Calculated properties

Compound	Space group	System	Method	Remark	Result
bare NiSi(010), in the setting Pnma, whose b is the shortest axis	-	C atom (bonded to F, and to 2 Si and Ni of the surface) of intact adsorbed CF, coverage 0.89 per nm²	r²SCAN+rVV10	the thin slab distorts; the surface is metastable, as it has a lower form; a bond of the surface opens	d(C–F) 1.37 Å; closest C–Si contact distance to the surface 1.87 Å; maximum C–Si bond distance to the substrate 1.90 Å; distance from adsorbate C to the bonded surface Ni atom 2.08 Å; z − z(top heavy atom of the adsorbate-free surface) 1.0 Å
rearranged bare monoclinic HfO₂(001) after adsorption of 5.7 HBr/nm²	-	periodic surface cell, 1.05 nm² in area	r²SCAN+rVV10	a rebuilt layer, which a real surface needn't reach; from a provisional projection	mean H-O ICOHP for added H bonded to 1 O -9.04 eV; average covalent bond order ICOBI between H and O for newly added H bonded to 1 O 0.75
α-cristobalite SiO₂(101) surface with 4.9 single silanol groups per nm²	-	band of the O-H stretch of OH bonded to Si (one mode per cell) at the reacting site after the step O-H* + Mo(NtBu)2(NMe2)2 → O-Mo(NtBu)2(NMe2)* + HNMe2, computational cell 1.6 nm² in area	PBEsol	such values missed their lab check in r2SCAN+rVV10; the product may have lower forms	vibrational frequency in the harmonic approximation 3622 cm^-1
the gas-phase ion-pair formation e⁻ + 1,3-C4H6 → CH2CHCHCH⁺ (rearranged) + H⁻ + e⁻	-	parent molecule: 1,3-butadiene	ωB97M-V//ωB97X-D3(BJ)	not checked against measurements	thermochemical threshold at 0 K 10.84 eV
fluorinated rutile SnO₂(110) surface with F coverage of 9.3 nm⁻²	-	reaction Sn* + 4 F* + HCl(g) → Sn vacancy + SnF3Cl(g) + HF(g) at a top Sn atom (originally bonded to 5 O and 1 F), periodic surface cell, 1.29 nm² in area	rev-vdW-DF2//r²SCAN+rVV10	r2SCAN+rVV10 missed its lab check on which materials etch; sensitive to the slab's thickness	ΔE_rxn per atom removed (overall reaction) 4.28 eV
clean α-Al₂O₃(0001)	-	C atom (bonded to H and 2 C, and to Al of the surface) of intact adsorbed pyrrole, adsorption density 0.73 nm⁻²	HSE06 ΔSCF on r²SCAN+rVV10 geometries	-	binding energy Eb of the carbon 1s level with respect to the vacuum level of the surface without adsorbates (calibrated to one measured line) 290.33 eV
Si₃N₄ on polar-face Al₀.₂₅Ga₀.₇₅N	-	Ga atom (bonded to 4 N at 1.94 to 1.97 Å; 5.8 Å into the Al0.25Ga0.75N from the interface at the metal face (0001) of Al0.25Ga0.75N) in a stack	r²SCAN ΔSCF on HSE06 geometries	atoms' shifts narrowly missed their lab check; one small model of the interface	Ga 2p binding energy shift relative to the average inside the Al₀.₂₅Ga₀.₇₅N layer 0.00 eV
reaction CoCp(CO)2* → CoCp(CO)* + CO* on Co/Si-terminated CoSi(100)	-	-	harmonic transition-state theory on optB88-vdW//rev-vdW-DF2	the same calculation in rev-vdW-DF2 missed its lab check on barriers	base-10 logarithm of the forward reaction rate constant in s⁻¹ at 200 °C 9.3; base-10 logarithm of the forward reaction rate constant in s⁻¹ at 300 °C 9.9; base-10 logarithm of the forward reaction rate constant in s⁻¹ at 400 °C 10.3; log10 of the reverse rate coefficient in s⁻¹ per surface site at 300 °C, for unit coverages of the reacting species -0.5; log10 γ at 300 °C, γ = reaction probability per gas-surface collision 0.0
B1 MgO	-	As atom occupying an O lattice site, charge state q = 0, spin S = 1/2, defect density 1×10²⁰ cm⁻³, relaxation time approximation at 300 K	PBEsol (partly with r²SCAN force constants) + T-matrix and Boltzmann transport	the same calculation in r2SCAN missed its lab check; leaves out scattering by the defect's spin or reorientation; sensitive to a small gap between the defect's levels	ν at 50% cumulative κL 6.0 THz; phonon mean free path (MFP) at which cumulative κ reaches 50% of the total 21 nm
wurtzite AlN with Lu on 33.3% of the cation sites	-	(0001) film at -2% biaxial strain, one quasi-random Al32Lu16N48 cell	r²SCAN	the same calculation in r2SCAN+rVV10 missed its lab check	high-frequency dielectric constant perpendicular to the c axis 5.00; ε∞ parallel to c 5.14
cubic Al₂Pt	Fm3̄m	(310) facet	rev-vdW-DF2	not checked against measurements	electron work function 4.44 eV
β-Si3N4(0001) with 6.0 OH and 6.0 NH per nm²	-	reaction O-H* + Mo(MeCp)(CO)2(NO) → O-Mo(CO)2(NO)* + MeCpH (Mo(MeCp)(CO)2(NO) = dicarbonyl(methylcyclopentadienyl)(nitrosyl)molybdenum), 1.50 nm² cell	rev-vdW-DF2//r²SCAN+rVV10	not checked against measurements; the slab has a lower form	reaction energy between isolated reactants and isolated products 1.00 eV